| Crystal | Symmetry | Case | Functional | Result |
|---|---|---|---|---|
| triuranium octoxide (U3O8) | P-31m | [1-100]–[11-20] shear strain: +3.6% | HSE06 | magnetic moment 0.18 μB/atom |
| Tl2SeCl4Br2 | I4/mmm | - | LDA | formation energy -0.92 eV/atom |